Simulation summary

- surface reaction CH3CH2CH2C_ads → CH3CH2CHC_ads + H_ads on CoSi(100), Co/Si termination: optB88-vdW//rev-vdW-DF2 (remark: not checked against measurements) reaction energy (each species adsorbed separately) 0.41 eV